[GGA-PBEsol] substitutional Zn on the Al site at the Σ5(310)[001] symmetric tilt grain boundary of CsCl-type NiAl, 1.29 solutes per nm² of boundary (remark: not checked against measurements): segregation energy at the most favorable site relative to the corresponding bulk NiAl site, negative if segregating = -0.31 eV
[optB86b-vdW on r2SCAN geometries] cubic titanium nitride (TiN) (Fm-3m), Si_i diffusion (remark: not checked against measurements): migration barrier in all three dimensions = 2.26 eV, solution energy at the highest saddle point, relative to bulk Si = 10.28 eV
[HSE] wurtzite Al0.75Sc0.25N with 12.5% Y on the cation sublattice, relaxed lattice parameters and positions (zero stress), one Al30Sc12Y6N48 SQS, no configurational averaging: longitudinal wave velocity along the c axis at constant electric displacement = 8.34 km/s
[r²SCAN] S substituting for Al at the coincidence interface of Al-terminated θ-CuAl2(001) with Ti(0001), substituting for Al 0.6 Å from the interface plane, one solute atom per 1.08 nm², matched at 3:15 surface cells, rotated by 15°, Ti strained by 0.1% and -3.6% (remark: not checked against measurements; an idealized interface, with no sites tried inside the Ti; the partner has distorted; a lower, rearranged form isn't counted; the host has moments that may be an artifact; the interface was relaxed in a higher electronic state; the solute relaxes over 1 Å off that site): E_seg relative to a substitutional site in bulk CuAl2 (negative if bound) = -1.24 eV
[LAK on r2SCAN geometries] amorphous In-Ga-Zn oxide (In:Ga:Zn = 3:1:1), O atom (bonded to 1 In, 1 Ga and 2 Zn; 2.74 Å from the defect) at interstitial H (charge -1; as H on metal; nearest metals In at 1.9 Å, In at 1.9 Å, Ga at 2.7 Å, Zn at 3.0 Å and Zn at 3.0 Å) (remark: such values missed their lab check; a learned potential made the glass; usually not the lowest form at this charge; includes a lasting rearrangement of the glass): ¹⁷O C_Q = -2.28 MHz
[PBE0-D3(BJ)] the gas-phase reaction ScCl2 → ScCl + Cl (remark: not checked against measurements; a ground state's spin is unsure): enthalpy of bond dissociation at 298 K = 496.9 kJ/mol, molar reaction entropy Δ_rS_m at 298 K and 1 bar = 100 J/(mol K)
[CCSD(T)//ωB97X-D3(BJ)] gas-phase dissociative electron attachment e⁻ + TeMe(NCO) → TeMe + NCO⁻ (remark: not checked against measurements): thermodynamic threshold energy at 0 K = -1.00 eV
[B3LYP-D4/C-PCM with no outer waters] [Ag(NH3)2]⁺ cation in water, geometry: linear, multiplicity: 1: d(N–H) of the most positively charged hydrogen = 1.024 Å, zero-point vibrational energy = 199.5 kJ/mol, harmonic frequency of the symmetric silver–ligand stretching mode = 366 cm^-1, number of atoms directly bonded to the silver atom = 2
[ωB97M-V/SMD//B3LYP-D4] the aqueous reaction HF + Si(OH)2(CH2SiH3)2 → SiH3(CH3) + SiF(OH)2(CH2SiH3), undissociated molecules at 1 mol/L in pure water, no explicit solvent (remark: checked against only a few measurements; the continuum hydrates HF too weakly): Gibbs free energy of reaction at 25 °C = -137.1 kJ/mol, electronic energy of reaction = -128.8 kJ/mol
[r2SCAN+rVV10] wurtzite Al0.75Sc0.25N alloyed with Zn and Zr at 4.17% and 4.17% of the cation sites, respectively, relaxed lattice parameters and positions (zero stress), one Al32Sc12Zr2Zn2N48 SQS, no configurational averaging: effective CN of Al = 4.0, mean bond length around Al = 1.903 Å, effective CN of Zr = 4.0, mean bond length around Zr = 2.056 Å, effective CN of Sc = 4.0, mean bond length around Sc = 2.078 Å
[r2SCAN ΔSCF on r2SCAN+rVV10 geometries] α-cristobalite SiO2(101) with 4.9 Q³ silanols/nm², O atom (in C5H7HfO2; bonded to H and Hf; accepting an H bond from O, donating an H bond to O; one of 2 alike) of the adsorbed product of the step O-Hf(C5H5)(NMe2)(OH)* + H2O → O-Hf(C5H5)(OH)2* + HNMe2 (earlier: HfCp(NMe2)3 binds at O-H and loses NMe2 as HNMe2, then H2O replaces the grafted group's NMe2 with OH, releasing HNMe2), coverage 0.61 × 10¹⁴ cm⁻² (remark: its lab check passed, but had no case like this; the product may have lower forms): O 1s core-electron binding energy (CEBE) from the adsorbate-free substrate's vacuum level on a scale anchored to one measured line = 537.36 eV, XPS chemical shift of O 1s from the substrate component = -0.61 eV, initial-state part of BE(O 1s) − BE(substrate O 1s) = -0.40 eV, screening component of the substrate-referenced oxygen 1s binding-energy shift = -0.21 eV
[rev-vdW-DF2] CH3CN/CoSi2(111) (Si-terminated): adsorption-induced change in zero-point energy = 0.04 eV, net atoms-in-molecules (AIM) charge of the adsorbate = -1.40 e, adsorption-induced work function shift Δφ for a surface area of 1.12 nm² per adsorbate = -0.41 eV, wavenumber of the stiffest harmonic adsorbate mode = 3017 cm^-1
[LAK on r2SCAN geometries] non-crystalline In–Ga–Zn oxide with [In]:[Ga]:[Zn] = 5:1:3, In atom (bonded to 5 O; 3.74 Å from the defect) at interstitial H (charge -1; as a hydroxyl; nearest metals Zn at 2.7 Å, In at 2.8 Å, In at 2.8 Å, In at 2.8 Å and Zn at 2.9 Å) (remark: such values missed their lab check, which had only other elements; a learned potential made the glass; it may ionize in a larger cell; metals trap two of the electrons, and in HSE06 such forms are almost never as stable as charge +1; includes a lasting rearrangement of the glass): ¹¹⁵In C_Q = 297 MHz
[ωB97X-D3(BJ)] the gas-phase ligand exchange TiF4 + SiH2Cl2 → TiClF3 + SiH2ClF: r(Ti–Cl) for the bond formed in the first product = 2.17 Å, MBO of the newly formed Ti–Cl bond in product 1 = 1.12, q_Ti (Hirshfeld, product 1) = 0.74 e, distance between the newly bonded Si and F atoms in the second product = 1.59 Å, Mayer bond order of the new Si-F bond in the second product = 1.11, Hirshfeld charge at the Si center of the second product = 0.44 e
[r2SCAN ΔSCF on r2SCAN+rVV10 geometries] amorphous Si3N4 bearing 4.3 NH2 groups and 4.3 NH groups per square nanometer, C atom (bonded to H and 2 C; one of 3 alike) of intact adsorbed pyridine, coverage 0.86 × 10¹⁴ cm⁻² (remark: its lab check passed, but had no case like this; one small patch, and a learned potential made the glass; the surface is metastable, as it has a lower form; less sure, as electrons probably drifted into a level that the hole pulls down): C 1s core-electron binding energy (CEBE) from the adsorbate-free substrate's vacuum level on a scale anchored to one measured line = 289.71 eV
[CCSD(T)//ωB97X-D3(BJ)] the gas-phase dissociative ionization e⁻ + InMe2Et → InMeEt + CH3⁺ + 2 e⁻ (remark: not checked against measurements): thermodynamic threshold energy at 0 K = 12.50 eV